DFT results

crystal & symmetry & case & measured & method & remark & result \\
\hline
GaPO4 (10-12) [P3_121]/Ca4Sb2O (001) [I4/mmm] junction & - & - & - & r2SCAN+rVV10 & - & work of separation per unit area 1.50 J m⁻²; closest atomic contact across the interface 2.09 Å; dipole potential step across the interface 1.81 eV \\
ZnS (10-10) [P6_3mc] [4H polytype]/BaTiO3 (100) [P4mm] heterointerface & - & - & - & r2SCAN+rVV10 with HSE06 band edges & - & VBM of ZnS relative to BaTiO3 -0.533 eV; CBM of ZnS relative to BaTiO3 -0.375 eV \\
NaErS2 (10-14) [R-3m]/InP (110) [F-43m] heterointerface & - & - & - & r2SCAN+rVV10 with HSE06 band edges & 4f levels left out & VBM of NaErS2 relative to InP -1.22 eV; CBM of NaErS2 relative to InP 0.532 eV \\
chalcopyrite BeGeAs2 & - & - & - & r2SCAN+rVV10 & - & shear modulus μ 59 GPa; Young's modulus 141 GPa \\
chalcopyrite BeSiAs2 & I-42d & (100) surface & - & r2SCAN+rVV10 & - & surface formation energy 1.26 J m⁻² \\
ZnSe (110) [F-43m]/ThO2 (110) [Fm-3m] heterointerface & - & - & - & r2SCAN+rVV10 with HSE06 band edges & - & VBM of ZnSe relative to ThO2 2.39 eV; CBM of ZnSe relative to ThO2 -1.30 eV \\
Cu3Sn (100) [Pmmn]/Mg (0001) [P6_3/mmc] junction & - & - & - & r2SCAN+rVV10 & - & work of separation per unit area 1.63 J m⁻²; closest atomic contact across the interface 2.56 Å; work function difference (Cu3Sn minus Mg) 0.902 eV \\
Pm-3m RbHgF3(100) on Pm-3m RbCaF3(100) & - & - & - & r2SCAN+rVV10 & - & work of separation per unit area 0.996 J m⁻²; closest atomic contact across the interface 2.21 Å; dipole potential step across the interface 0.306 eV \\
InOCl on Mo0.5W0.5Te2 & - & - & - & r2SCAN+rVV10 with HSE06 band edges & this method failed a lab check: barrier for holes & VBM of Mo0.5W0.5Te2 relative to InOCl 3.77 eV \\
F-43m ZnSe(110) on P-62m CaP(10-10) & - & - & - & r2SCAN+rVV10 with HSE06 band edges & - & VBM of ZnSe relative to CaP -1.69 eV; CBM of ZnSe relative to CaP -0.371 eV \\
AlGaN2 (010) [Pmc2_1] [wurtzite (10-10)]/PbSe (100) [Fm-3m] heterointerface & - & - & - & r2SCAN+rVV10 with HSE06 band edges & - & VBM of AlGaN2 relative to PbSe -1.72 eV; CBM of AlGaN2 relative to PbSe 2.36 eV \\
Al2O3 (01−12) (corundum structure)/Ag (001) interface & - & - & Ag on Al2O3: Schottky barrier for electrons = 2.71 eV (film, 77 K, 2.5 nm thermally grown AlOx tunnel barrier, Fowler-Nordheim tunnelling onset) & r2SCAN+rVV10 with HSE06 band edges & - & φBn 3.85 eV \\
YGe contact on Si (111) & - & - & - & r2SCAN with HSE06 band edges & - & φBn 0.388 eV; φBp 0.731 eV \\
LaBi (100) [Fm-3m]/AlSb (110) [F-43m] stack & - & - & - & r2SCAN+rVV10 with HSE06 band edges & this method failed a lab check: a barrier's change between two metals on one substrate & φBn 0.907 eV; φBp 0.647 eV \\
ZnO (10−10) (wurtzite type)/Ni (111) interface & - & - & - & r2SCAN+rVV10 & this method failed a lab check: a work of adhesion's change between two substrates & interface separation energy 1.87 J m⁻²; min(W_sep, 2γ_metal) 1.87 J m⁻²; Young–Dupré contact angle 104 deg \\
MnTe (0001) [P6_3/mmc]/Al2O3 (0001) [R-3c] heterointerface & - & - & - & r2SCAN+rVV10 with HSE06 band edges & - & VBM of MnTe relative to Al2O3 0.938 eV; CBM of MnTe relative to Al2O3 -6.19 eV \\
NaYS2 (0001) [R-3m]/MoTe2 (0001) [P6_3/mmc] junction & - & - & - & r2SCAN+rVV10 & - & work of separation per unit area 0.260 J m⁻²; closest atomic contact across the interface 3.03 Å; dipole potential step across the interface -0.561 eV \\
Ti2AlC (0001) [P6_3/mmc]/HfSe3 (001) [P2_1/m] stack & - & - & - & r2SCAN+rVV10 with HSE06 band edges & this method failed a lab check: a barrier's change between two metals on one substrate & φBn -0.0326 eV; φBp 0.859 eV \\
CaSc2O4 (001) [Pnma]/FeSi (100) [P2_13] heterointerface & - & - & - & r2SCAN+rVV10 with HSE06 band edges & - & VBM of CaSc2O4 relative to FeSi -2.78 eV; CBM of CaSc2O4 relative to FeSi 0.961 eV \\
Pt(111) on KTaO3(110) (cubic perovskite structure) & - & - & - & r2SCAN+rVV10 & this method failed a lab check: a work of adhesion's change between two substrates & interface separation energy 0.940 J m⁻²; min(W_sep, 2γ_metal) 0.945 J m⁻²; Young–Dupré contact angle 123 deg \\
ScAs (100) [Fm-3m]/Cs2PtC2 (10-10) [P-3m1] stack & - & - & - & r2SCAN+rVV10 with HSE06 band edges & this method failed a lab check: a barrier's change between two metals on one substrate & φBn 1.33 eV; φBp 0.183 eV \\
CdTe (110) [F-43m]/Ba3V2O8 (01-12) [R-3m] heterointerface & - & - & - & r2SCAN+rVV10 with HSE06 band edges & - & VBM of CdTe relative to Ba3V2O8 2.28 eV; CBM of CdTe relative to Ba3V2O8 -1.77 eV \\
Al0.1875Ga0.8125N/In0.0625Al0.25Ga0.6875N on Al0.1875Ga0.8125N(0001) & - & - & - & HSE06 with spin–orbit coupling & this method failed a lab check: barrier for holes & VBM of Al0.1875Ga0.8125N relative to In0.0625Al0.25Ga0.6875N 5.32e-05 eV \\
PtSSe on PtTeS & - & - & - & r2SCAN+rVV10 with HSE06 band edges & this method failed a lab check: barrier for holes & VBM of PtTeS relative to PtSSe -0.261 eV \\